In2N4ScY (Cm, monoclinic), biaxial ε_∥ = +2%, (100) plane / PBEsol0 / computed band-gap energy 2.53 eV
SmCo9NiAu3 (Fmm2) / DFT-PBE / a-axis lattice constant 11.58 angstrom / unit-cell parameter b 11.77 angstrom / c 11.72 angstrom
ordered Mg0.5Cd0.5SnO3 (R3, rhombohedral), biaxial ε_∥ = -1%, (0001) plane / DFT-PBE / hole effective mass (harmonic mean over directions) 2.265 m_0 / energy difference ΔE with respect to the unstrained lattice 2.740 meV atom⁻¹ / average in-plane stress (σ_xx + σ_yy)/2 (tensile > 0) -3.228 GPa
Al4Ba (I4/mmm, tetragonal), +4.5% biaxial strain in (001), no Poisson relaxation / DFT-r2SCAN / density of states N(E) averaged over approximately E_F ± 0.2 eV 0.278 states/eV per atom / energy difference ΔE with respect to the unstrained lattice 33.58 meV atom⁻¹ / average in-plane stress (σ_xx + σ_yy)/2 (tensile > 0) 4.568 GPa
ZrNbTi2O8 (C222) / DFT-PBEsol / magnetic moment per atom 0.03 μ_B/atom
In3PAs2 (P3m1) / PET-OMat-S (machine-learned potential) / lowest zone-centre optic mode frequency (negative when imaginary) 39.70 cm^-1
Al5Ti3 (Pmmm, orthorhombic) / DFT-PBE / atomic volume 16.0 Å3/atom
ordered Hg0.5Zn0.5Te (P-4m2, tetragonal), +3% biaxial strain in (110), no Poisson relaxation / PET-OMat-S (machine-learned potential) / energy difference ΔE with respect to the unstrained lattice 13.79 meV atom⁻¹ / average in-plane stress (σ_xx + σ_yy)/2 (tensile > 0) 2.086 GPa
Cu3Ni3Sn2 (Pmm2, orthorhombic) / DFT-PBE / longest center-to-vertex distance in the Cu coordination polyhedron 2.889 angstrom
zinc-blende AlP (F-43m), +2.25% shear strain between [110] and [001] / GW (G₀W₀@PBE) / computed band-gap energy 2.22 eV [experimental value: unstrained AlP (F-43m): band gap 2.45 eV (300 K, indirect)]
ordered Ge0.2Si0.8 (R3m, rhombohedral), +1% [0001] uniaxial strain / Tersoff (force field) / energy difference ΔE with respect to the unstrained lattice 1.052 meV atom⁻¹ / σ (uniaxial, tension positive) 1.643 GPa
BaBiClO2 (Cmcm, orthorhombic), biaxial ε_∥ = +1%, (001) plane / DFT (LDA) / lowest zone-centre optic mode frequency (negative when imaginary) 78.27 cm^-1